Pd9Al16 in Fm-3m
functional: r2SCAN, for the best-conducting or the mean polarisation
lowest plasmon resonance energy (max-conductivity or avg. polarization): 2.83 eV

rhombohedral Cl₂Hf₂N in R3̄m, no. 166, wavelength: 633, thickness: 10
functional: r2SCAN, for the best-conducting or the mean polarisation
lowest plasmon resonance energy (max-conductivity or avg. polarization): 21.90 eV